First-principles data

rhombohedral Li₂Sn₂C₃ [No. 160], pressure: 4 GPa / PBE+D3 / density of electronic states g(E) within roughly 0.2 eV on either side of the Fermi level: 0.324 states/eV per atom
LaNiZn2 [Cmmm] / DFT-PBE / density of electronic states g(E) within roughly 0.2 eV on either side of the Fermi level: 0.656 states/eV per atom
monoclinic ordered PtIrGe₀.₅Si₁.₅ [No. 6], fixed Pt₂Ni₂GeSi₃ cell / revPBE / density of electronic states g(E) within roughly 0.2 eV on either side of the Fermi level: 0.154 states/eV per atom
monoclinic TiVGe₂Si₂ [No. 5] / DFT-PBEsol / density of electronic states g(E) within roughly 0.2 eV on either side of the Fermi level: 0.356 states/eV per atom
orthorhombic VNbO₄ [No. 65], ε_biax = -1% in the (100) plane / DFT-PBE / density of electronic states g(E) within roughly 0.2 eV on either side of the Fermi level: 0.534 states/eV per atom / spin polarisation near the Fermi level: 82.87 % / maximum local spin moment: 1.549 μB / strain energy: 3.704 meV atom⁻¹ / half-trace of the in-plane stress tensor (compression negative): -4.989 GPa
orthorhombic NbW₂Si₆ [No. 21], ε_[100] = +2%, uniaxial / DFT (LDA) / density of electronic states g(E) within roughly 0.2 eV on either side of the Fermi level: 0.249 states/eV per atom
orthorhombic Li₃Ag₃Sn₂ [No. 25], ε_biax = -1.5% in the (001) plane / DFT-r2SCAN / density of electronic states g(E) within roughly 0.2 eV on either side of the Fermi level: 0.260 states/eV per atom
orthorhombic Pt₃Ni₂Ge₂Si₃ [No. 65] / DFT (LDA) / density of electronic states g(E) within roughly 0.2 eV on either side of the Fermi level: 0.407 states/eV per atom